Compound & Theory & Remark & Result \\
\hline
Ac(110)/MgSiAs$_{2}$(101) stack & r²SCAN+rVV10 & this method failed a lab check: work of separation & work of separation 2.05 J/m^2 \\
Al(001) on MgF2(110) (rutile structure) & r²SCAN+rVV10 & this method failed a lab check: a work of adhesion's change between two substrates & work of separation 0.52 J/m^2; W$_{adh}$ (upper limit 2 × metal surface energy) 0.52 J/m^2; contact angle (CA) 124 ° \\